According to DFT-HSE06, interstitial O near the interface of amorphous Al2O3 on amorphous InGaZn4O7 (0.7 Å into the amorphous Al2O3 from interface 1, bonded to 1 Al + 3 Zn at charge +1, bonded to 1 Al + 1 Ga + 1 Zn at charge -2) (remark: one site in one model; the glass itself may hold the carrier; the defect moves or rebonds away from this site; not converged with the cell's size; its depth differs with its charge; this method missed its lab check; includes rebonding) has a vertical level above valence band of amorphous InGaZn4O7 (charge +1 to 0) of 2.71 eV, a relaxation energy after the vertical transition (charge +1 to 0) of 1.72 eV and a mass-weighted displacement ΔQ between the charge states (+1/0) of 27.8 amu^½ Å. At the DFT-r2SCAN level, the point defect Pt_In in ZB InP (global-minimum configuration found for each charge state) (remark: the spin is unsure) shows a relaxation volume (charge -1, Fermi level at the valence band top) of -14.1 Å³, a relaxation volume (charge -1, Fermi level at the conduction band bottom) of -27.8 Å³, a slope of the formation energy with tensile biaxial strain in the (001) plane (charge -1, Fermi level at the valence band top, minimum over orientations) of 17 meV/%, a slope of the formation energy with tensile biaxial strain in the (001) plane (charge -1, Fermi level at the valence band top, maximum over orientations) of 73 meV/%, a slope of the formation energy with tensile strain under uniaxial stress along [110] (charge -1, Fermi level at the valence band top, minimum over orientations) of -24 meV/% and a slope of the formation energy with tensile strain under uniaxial stress along [110] (charge -1, Fermi level at the valence band top, maximum over orientations) of 41 meV/%. According to DFT-r2SCAN, an O atom (bonded to 3 Ga at 1.81 to 2.10 Å) in amorphous Ga-Zn oxide (Ga:Zn = 5:1) (defect-free, quenched sample 3) (remark: such values missed their lab check; a learned potential made the glass) has a quadrupole coupling C_Q of ¹⁷O of 5.11 MHz and a field-gradient asymmetry η of 0.62. At the DFT-HSE06 level, the point defect Mo_i in 4H-CSi (4H polytype, charge +3, spin 3/2, about C3v symmetry, nucleus: C with 4 Si at 1.88 to 2.06 Å and 1 Mo at 2.11 Å, 2.11 Å from the atom with the most spin, mean of 3 alike) (remark: the ground state is unsure) shows a principal ¹³C hyperfine value (smallest in size) of 3.57 MHz, a principal ¹³C hyperfine value (middle in size) of -4.35 MHz, a principal ¹³C hyperfine value (largest in size) of 6.38 MHz and a core-polarization part of the isotropic ¹³C hyperfine coupling of -7.71 MHz. According to r2SCAN ΔSCF on r2SCAN+rVV10 geometries, a Ru atom (in O3Ru; bonded to 3 O, and to Ge of the surface) of reacted RuO4 (split into O2Ru (on Ge and Si), O (on Ge and Si) and O (on Si)) on chlorine-passivated Si0.5Ge0.5(100)-2×1 surface (one Cl on each dimer atom) (coverage 0.82 × 10¹⁴ cm⁻²) (remark: not checked against measurements; one random arrangement of the alloy; other products may be lower; less sure for a transition metal in a compound) has an initial-state part of the Ru 3d5/2 shift (relative to Ru bonded to 4 O in gaseous RuO4) of -5.25 eV. At the ωB97M-V//ωB97X-D3(BJ) level, the gas-phase silylation Mo((CH3)3CN)2Cl2 + SiH4 → Mo((CH3)3CN)2(SiH3)Cl + HCl (remark: not checked against measurements) shows an activation enthalpy at 298 K (from separated reactants, singlet path) of 133.1 kJ/mol. At the DFT-r2SCAN level, an O atom (bonded to 4 In; 3.86 Å from the defect) at interstitial H (charge -1; as a hydroxyl; nearest metals In at 2.3 Å, In at 2.6 Å, In at 2.7 Å, In at 2.9 Å and In at 3.0 Å) in amorphous In2O3 (remark: such values missed their lab check; a learned potential made the glass; metals trap two of the electrons, and in HSE06 such forms are almost never as stable as charge +1; includes a lasting rearrangement of the glass) shows a quadrupole coupling C_Q of ¹⁷O of -1.83 MHz and a field-gradient asymmetry η of 0.59. According to HSE06 on r2SCAN geometries, an O atom (bonded to 2 Ga and 1 Zn at 1.81 to 1.95 Å) in amorphous 1:2:1 indium-gallium-zinc oxide (undefected host, quenched structure no. 6) (remark: such values missed their lab check; a learned potential made the glass) has a quadrupole coupling C_Q of ¹⁷O of 5.09 MHz. At the DFT-r2SCAN level, a Si_Al-O_As pair in B3 AlAs (charge 0, C3v symmetry, local vibrational mode: the highest of 8, 2-fold degenerate) shows a harmonic wavenumber of 502 cm-1, a harmonic wavenumber (64-site cell, one k-point) of 506 cm-1 and a harmonic wavenumber (¹⁸O in place of ¹⁶O at the defect's O) of 481 cm-1. At the r2SCAN+rVV10 level, Pca2_1 Hf0.5Zr0.5O2:La with 6.25% La on the cation sublattice and 1.56% compensating plus 1.56% uncompensated V_O on the O sublattice (zero stress, single Hf15Zr15La2O62 SQS, homogeneous polarization switching via the tetragonal phase) (remark: an electronic state is unsure) shows a volume per cation site (at the transition state) of 34.16 Å³ and a calculated band gap (at the transition state) of 0.67 eV. According to r2SCAN on HSE06 geometries, the point defect Co_i in diamond cubic Si (charge 0, spin 1/2, about D3d symmetry, nucleus: Co with 6 Si at 2.33 Å, part of the defect and with the most spin) (remark: transition-metal guests' couplings missed their lab check; not HSE06's ground state; the orbital term is left out, and may be large; in a test radical the isotropic part was over 25% off the all-electron value) has an isotropic ⁵⁹Co hyperfine coupling a of 206 MHz and an axial ⁵⁹Co hyperfine coupling b (A∥ = a + 2b) of 124 MHz. According to r2SCAN-D4//ωB97X-D3(BJ), the gas-phase reaction SiH2ClCH3 + H2 → SiH3Cl + CH4 (remark: the same calculation in ωB97M-V missed its lab check on activation energies) has an activation enthalpy at 298 K (from separated reactants, singlet path) of 258.1 kJ/mol. According to RPBE//rev-vdW-DF2, NbBr5 adsorbed on Si-terminated NbSi2(10-12) precovered with 6.5 Br per nm² (simulation cell of 1.53 nm² in the surface plane) (remark: the same calculation in rev-vdW-DF2 missed its lab check on clean surfaces; the surface itself rearranges) has an adsorption energy (negative if bound) of 0.42 eV. According to optB88-vdW on rev-vdW-DF2 geometries, an ordered monolayer of the phosphonic acid C12H27O3P (R-PO(OH)2 → RPO3* + H2, R = dodecyl) on bare (111)-oriented silver surface (grafting density 3.47 molecules/nm², 1 per simulation cell) (remark: this kind of calculation missed its lab check; such changes were mostly too negative; noisy by about 0.05 eV) has a change in work function on coating of 0.16 eV. At the DFT-r2SCAN level, the point defect Be_B in B2Hf (space group P6/mmm, No. 191) (chemical-potential range limited by precipitation of the pure elements or by vacancies forming spontaneously, without other compounds as competing phases) (remark: not checked against measurements; may not be converged with the cell's size) shows a solution energy (Hf-rich, Be from bulk Be) of -0.89 eV and a solution energy (B-rich, Be from bulk Be) of 0.71 eV. At the r2SCAN+rVV10 level, wurtzite Al0.75Y0.25N(0001) sandwiched between short-circuited Co(0001) electrodes (8 cation planes thick, ordered alloy with zigzag chains of the rarer cation, hcp Co strained to fit the film, abrupt single-domain model, at the interface that the polarization points away from) (remark: not checked against measurements) shows a distance from the film's outermost cations to the electrode's first plane of 2.43 Å, a buckling of the electrode's first plane of 0.24 Å, a Bader charge of the nearer half of the electrode of 2.83 e/nm², a mean magnetic moment in the electrode's first plane of 1.86 μB, a mean Bader charge of the film's outermost N of -2.01 e and a greatest height of the film's N beyond its outermost cations of 0.84 Å. According to DFT-r2SCAN, an O atom (bonded to 2 In and 1 Ga; 3.94 Å from the defect) at interstitial H (charge +1; as a hydroxyl; nearest metals In at 2.5 Å, In at 2.5 Å, In at 2.7 Å, Ga at 2.7 Å and Ga at 2.7 Å) in amorphous oxide of In and Ga in the atomic ratio 1:2 (remark: not checked against measurements; a learned potential made the glass; without the cell's charged background, about 0.2 eV higher per unit of positive charge; with the core hole its sign may differ) has an initial-state O 1s binding-energy shift (relative to its element's mean in the defect-free film) of -0.48 eV and an initial-state O 1s binding-energy shift (relative to the same atom without the defect) of -0.08 eV. At the B2GP-PLYP-D3(BJ)//ωB97X-D3(BJ) level, gaseous Pt(MeCp)HMe2 (name: hydridodimethyl(methylcyclopentadienyl)platinum) (remark: not checked against measurements) shows a vertical ionization energy of 8.03 eV, an adiabatic ionization energy (the cation is rearranged) of 7.13 eV, an adiabatic electron affinity (the anion is rearranged) of 0.05 eV and an anion vertical detachment energy (the anion is rearranged) of 1.85 eV. At the r2SCAN+rVV10 level, a shorted capacitor of tetragonal (P4mm) PbTiO3 (001) between Pt(001) electrodes (17 cation planes thick, ending in PbO, fcc Pt strained to fit the film, abrupt single-domain model, with Ba in place of all the outermost cations at its top interface, polarized away from the top interface, planes counted from the interface that the polarization points away from) (remark: not checked against measurements) shows a mean cation Bader charge in cation plane 13 of 1.43 e, a mean cation Bader charge in cation plane 14 of 2.29 e, a mean cation Bader charge in cation plane 15 of 1.43 e, a mean cation Bader charge in cation plane 16 of 2.29 e and a mean cation Bader charge in cation plane 17 of 1.18 e. At the r2SCAN+rVV10 level, initially clean amorphous Al2O3 after adsorption of 5.4 HCl/nm² (lateral cell area of 1.11 nm²) (remark: a rebuilt layer, which a real surface needn't reach; one patch of a glass that a learned potential made) shows a number of broken back bonds in the cell of 7. At the LAK ΔSCF on r2SCAN geometries level, a Ga atom (neighbours O at 1.82, 1.83, 1.84 and 1.90 Å; nearest metal In at 3.28 Å) in amorphous 10:1:1 indium-gallium-zinc oxide (undefected host, quenched structure no. 5) (remark: not checked against measurements; a learned potential made the glass) shows a core-level Ga 2p binding-energy shift (relative to its element's mean in the defect-free film) of -0.35 eV. According to harmonic transition-state theory on optB88-vdW//rev-vdW-DF2, MoOCl4* dissociation into MoOCl3* and Cl* on Si-terminated Mo3Si(110) with 17.7 preadsorbed Mo atoms per nm² (simulation cell of 1.35 nm² in the surface plane) (remark: the same calculation in rev-vdW-DF2 missed its lab check on clean surfaces' barriers; an adsorbed state may be short-lived; it may split as it lands; may be too fast, as any rise to the separated fragments isn't counted) has a log10 of the forward rate constant in s⁻¹ (200 °C) of 9.8, a log10 of the forward rate constant in s⁻¹ (300 °C) of 10.3 and a log10 of the forward rate constant in s⁻¹ (400 °C) of 10.7. At the PBE0-D3(BJ)//ωB97X-D3(BJ) level, the gas-phase abstraction Pt(MeCp)(CH3)3 + CF3 → Pt(MeCp)(CH2)(CH3)2 + CHF3 (remark: the same calculation in ωB97M-V missed its lab check on activation energies) shows an activation enthalpy at 298 K (from separated reactants, doublet path) of 8.4 kJ/mol. At the rev-vdW-DF2 level, the band of the bend of CH bonded to two C and two Co (mixed with the bend of NH bonded to C and two Co; bend of CH bonded to two C; the higher in wavenumber of 2 such; one mode per cell) at the reacting site after the step aniline → NHPh* + H* (aniline dissociates at a bond to H) on bare Co(0001) (0.8 nm² cell) (remark: such values missed their lab check in r2SCAN+rVV10; the product may have lower forms) shows a harmonic wavenumber of 1243 cm-1.